formula	system	method	remark	result
H loss from adsorbed cyclopentadienyl to give cyclo[CCHCHCHCH]* and H* on Al-terminated Al3Ta(110)	-	rev-vdW-DF2	not checked against measurements	reaction energy with each species adsorbed separately 0.90 eV
low-cristobalite SiO2(101) with 4.9 single silanol groups per square nanometre	reaction O-MoCl2(OH)2* + H2O → O-MoCl(OH)3* + HCl (co-reactant's ligand exchange; following O-H* + MoCl5 → O-MoCl4* + HCl and then O-MoCl4* + H2O → O-MoCl3(OH)* + HCl and then O-MoCl3(OH)* + H2O → O-MoCl2(OH)2* + HCl; the grafted Mo is bonded to one O of the surface), surface cell area 1.63 nm²	HSE06-D3(BJ)//r²SCAN+rVV10	not checked against measurements; other bonds change too	E(separated products) − E(separated reactants) 0.28 eV; product-complex energy relative to the separated reactants (products adsorbed, not yet desorbed) -0.13 eV; E_des of the gaseous product 0.41 eV
reaction Mo(CH2CHCH2)Cp(CO)2* + H* → MoCp(CO)2* + CH3CHCH2* on Mo(321)	-	optB88-vdW//rev-vdW-DF2	this method puts whole depositions too far uphill	reaction energy with each species adsorbed separately -0.43 eV
the reaction CHCO* → CHC* + O* on Ir(111)	-	r²SCAN+rVV10//rev-vdW-DF2	not checked against measurements	reaction energy with each species adsorbed separately 0.48 eV
NH3 + O → NH2 + OH reaction with all species adsorbed on Cu(111)	-	RPBE//rev-vdW-DF2	not checked against measurements	reaction energy with each species adsorbed separately 0.13 eV
amorphous Al2O3 surface with an OH density of 7.2 nm⁻²	reaction O-H* + MoCp2H2 → O-MoH2(C5H5)* + CpH (MoCp2H2 = bis(cyclopentadienyl)dihydridomolybdenum) at a full inhibitor layer of acetic acid (bound by AcOH + OH* → C2H3O2* + H2O; 5.4 per nm²), less one molecule per cell,, 1.11 nm² surface unit cell	r²SCAN+rVV10	not checked against measurements; one patch of a glass that a learned potential made; the reference layer relaxed to a lower form; the separated products may be too high; the slab has a lower form	E(separated products) − E(separated reactants) 1.54 eV
amorphous Si2N2O with 1.7 NH2, 3.4 OH and 3.4 NH per nm²	reaction O-H* + HfCp(NMe2)3 → O-Hf(C5H5)(NMe2)2* + HNMe2 (HfCp(NMe2)3 = (cyclopentadienyl)tris(dimethylamido)hafnium), 1.18 nm² cell	r²SCAN+rVV10	not checked against measurements; its edge-sharing tetrahedra may be unusually reactive; one patch of a glass that a learned potential made; the slab has a lower form	final-state energy with products adsorbed, relative to reactants at infinite separation -1.96 eV; E(separated products) − E(separated reactants) -1.54 eV; product desorption energy 0.43 eV
reaction Ir(CH3C(O)CHC(CH2)O)* → Ir* + CH3C(O)CHC(CH2)O* on Al/Ir-terminated IrAl(110)	-	r²SCAN+rVV10//rev-vdW-DF2	this method puts whole depositions too far uphill	reaction energy with each species adsorbed separately 0.12 eV
the reaction Rh(chd)* → Rh(cyclo[CH2CHCHCHCHCH])* + H* on Rh(211)	chd: 1,3-cyclohexadiene	optB88-vdW//rev-vdW-DF2	this method puts whole depositions too far uphill	reaction energy with each species adsorbed separately -0.35 eV
the reaction CH2NH* → CH2N* + H* on Si-terminated tetragonal MoSi2(112)	-	RPBE//rev-vdW-DF2	not checked against measurements	reaction energy with each species adsorbed separately -0.09 eV
otherwise clean Si0.5Ge0.5(001)-2×1, strained to the lattice of Si (−2.0%)	reaction SiH2Cl* → SiH2* + Cl* (decomposition of an adsorbed fragment; the group's Cl moves to a surface Si atom that is three or more bonds from its site, and its Si atom bonds to a surface Ge atom that is two bonds from its site) at the two atoms of one dimer (Si-SiH2Cl and Si-Cl), 2.36 nm² cell	rev-vdW-DF2//r²SCAN+rVV10	not checked against measurements; one random arrangement of the alloy; the reference surface relaxed to a lower form	ΔE_rxn, product at the best site found -0.17 eV
elementary step SiH4* → SiH3* + H* at the Ni/Si-terminated (111) surface of NiSi	-	optB88-vdW//rev-vdW-DF2	not checked against measurements	reaction energy with each species adsorbed separately -1.19 eV
RhI2* dissociation to RhI* + I* on Si-terminated RhSi(011), a MnP-type structure indexed with b < a < c	-	optB88-vdW//rev-vdW-DF2	this method puts whole depositions too far uphill	reaction energy with each species adsorbed separately 0.28 eV
glassy Al2SiO5	reaction Al-O + H2O → Al-OH + H-O of one molecule with one Al-O bond, search over bonds of this kind, lowest result	PBE0-D3(BJ) on r²SCAN+rVV10 geometries	the same calculation in r2SCAN+rVV10 missed its lab check on reaction energies; a learned potential made the glass; the search is unsure in glasses with a metal; the attacked bond doesn't fully break	E(product) − E(empty glass) − E(free molecule) -1.74 eV
dissociation of adsorbed Al(CH3)2Cl into Al(CH3)2* and Cl* on Al-terminated RuAl(100)	-	RPBE//rev-vdW-DF2	this method puts whole depositions too far uphill	reaction energy with each species adsorbed separately 0.38 eV
elementary step AlH(CH3)Cl* → AlH(CH3)* + Cl* at the Al/Rh-terminated (110) surface of RhAl	-	optB88-vdW//rev-vdW-DF2	this method puts whole depositions too far uphill; a bond is so stretched that an adsorbate may be little more than its pieces	reaction energy with each species adsorbed separately 0.12 eV
amorphous HfO2 surface with an OH density of 6.7 nm⁻²	reaction BCl3 → BCl2* + Cl*, 1.19 nm² surface unit cell	optB88-vdW//r²SCAN+rVV10	not checked against measurements; one patch of a glass that a learned potential made; other bonds change too	final-state energy with products adsorbed, relative to reactants at infinite separation -2.04 eV
CH2CHC(O)CHC* → CHCHC(O)CHC* + H* on Ru(0001)	-	rev-vdW-DF2	not checked against measurements	reaction energy with each species adsorbed separately -0.23 eV
a-Si3N4 surface bearing 4.3 NH2 groups and 4.3 NH groups per nm²	reaction N-H* + Ru(tmm)(CO)3 → N-Ru(CO)3(tmm·H)* (Ru(tmm)(CO)3 = tricarbonyl(trimethylenemethane)ruthenium) at a full inhibitor layer of HCOOH (bound by HCOOH + NH2* → CHO2* + NH3; 4.3 per nm²), 1.16 nm² surface unit cell	rev-vdW-DF2//r²SCAN+rVV10	not checked against measurements; its edge-sharing tetrahedra may be unusually reactive; one patch of a glass that a learned potential made; the slab has a lower form	final-state energy with products adsorbed, relative to reactants at infinite separation -0.01 eV
scission of surface-bound CHCCH into surface-bound CHC and CH on the N/Ti termination of TiN(100)	-	RPBE//rev-vdW-DF2	not checked against measurements	reaction energy with each species adsorbed separately 1.24 eV
the reaction CH3C(CH2)NC(CH3)NC(CH3)CH3* → CH3C(CH2)NC(CH3)NC(CH2)CH3* + H* on Ni-terminated δ-Ni2Si(100) (axes b < a < c)	-	rev-vdW-DF2	not checked against measurements	reaction energy with each species adsorbed separately -0.28 eV
cleavage of adsorbed SiF3I into adsorbed SiF3 and one I adatom on the Si-terminated (021) face of TiSi2 in the C49 structure (lattice constants ordered a < c < b)	-	RPBE//rev-vdW-DF2	not checked against measurements	reaction energy with each species adsorbed separately -0.94 eV
a-SiCN:H with 39 at.% H (modeled as Si36N22C28H54)	reaction Si-H + HF → Si-F + H2 of one molecule with one Si-H bond, scission of one typical 1.5 Å bond, first shell of attacked Si: 1 H + 1 N + 2 C, of departing H: 1 Si	r²SCAN+rVV10	this method missed its lab check on reaction energies; the glass is a bond-switching model	overall reaction energy from the separated molecule and glass to the reacted glass and gaseous by-product (negative if exothermic) -1.59 eV
reaction Hf(N(CH3)2)2N* → Hf(N(CH3)2)2* + N* on Hf/N-terminated HfN(100)	-	rev-vdW-DF2	this method puts whole depositions too far uphill; the program warned about an electronic state	reaction energy with each species adsorbed separately 2.59 eV